{"formula": "La3Ag6In5", "sg": "No. 71", "xc": "r²SCAN", "In 5s PDOS per atom integrated over occupied states": 1.2, "centroid of the occupied In 5s PDOS (E_F = 0) [eV]": -5.87, "In 5p PDOS per atom integrated over occupied states": 2.4, "centroid of the occupied In 5p PDOS (E_F = 0) [eV]": -2.26}
{"formula": "ZrCoRhIn", "sg": "F-43m", "xc": "r²SCAN", "In 5s PDOS per atom integrated over occupied states": 1.1, "centroid of the occupied In 5s PDOS (E_F = 0) [eV]": -6.64, "In 5p PDOS per atom integrated over occupied states": 2.5, "centroid of the occupied In 5p PDOS (E_F = 0) [eV]": -3.09}
{"formula": "Cr4ZnGaC2", "sg": "P-6m2", "xc": "r²SCAN", "Ga 4p PDOS per atom integrated over occupied states": 2.2, "centroid of the occupied Ga 4p PDOS (E_F = 0) [eV]": -3.45, "C 2p PDOS per atom integrated over occupied states": 3.3, "centroid of the occupied C 2p PDOS (E_F = 0) [eV]": -4.58}
{"formula": "C7H5CuN6S", "sg": "No. 14", "xc": "r2SCAN+rVV10", "H 1s PDOS per atom integrated over occupied states": 0.6, "occupied H 1s band centre relative to the VBM [eV]": -8.02, "S 3p PDOS per atom integrated over occupied states": 4.3, "occupied S 3p band centre relative to the VBM [eV]": -3.53}
{"formula": "La2Pd5Ga5", "sg": "No. 47", "xc": "r²SCAN", "La 5d PDOS per atom integrated over occupied states": 2.0, "centroid of the occupied La 5d PDOS (E_F = 0) [eV]": -2.43, "La 4f PDOS per atom integrated over occupied states": 0.2, "centroid of the occupied La 4f PDOS (E_F = 0) [eV]": -2.12, "Pd 4d PDOS per atom integrated over occupied states": 9.2, "centroid of the occupied Pd 4d PDOS (E_F = 0) [eV]": -3.24}
{"formula": "K2(H3PO4)(SeO4)", "sg": "No. 7", "xc": "r²SCAN", "Se 4p PDOS per atom integrated over occupied states": 1.4, "occupied Se 4p band centre relative to the VBM [eV]": -4.80, "O 2p PDOS per atom integrated over occupied states": 5.0, "occupied O 2p band centre relative to the VBM [eV]": -2.34}
{"formula": "La3PdGe3", "sg": "C2/m", "xc": "r²SCAN", "La 5d PDOS per atom integrated over occupied states": 2.1, "centroid of the occupied La 5d PDOS (E_F = 0) [eV]": -2.15, "La 4f PDOS per atom integrated over occupied states": 0.2, "centroid of the occupied La 4f PDOS (E_F = 0) [eV]": -1.69, "Pd 4d PDOS per atom integrated over occupied states": 9.2, "centroid of the occupied Pd 4d PDOS (E_F = 0) [eV]": -3.37}
{"formula": "Ni5Cu2SiB2", "sg": "No. 127", "xc": "r²SCAN", "Ni 3d PDOS per atom integrated over occupied states": 8.9, "centroid of the occupied Ni 3d PDOS (E_F = 0) [eV]": -2.57, "Cu 3d PDOS per atom integrated over occupied states": 9.7, "centroid of the occupied Cu 3d PDOS (E_F = 0) [eV]": -2.90, "Si 3p PDOS per atom integrated over occupied states": 3.1, "centroid of the occupied Si 3p PDOS (E_F = 0) [eV]": -4.99}